First-principles data

With G0W0@r2SCAN, we obtain for monoclinic Al$_{2}$S$_{2}$Se$_{2}$Zn (space group C2) a calculated excess of the least direct gap over the band gap by G0W0, before the exciton of 0.09 eV.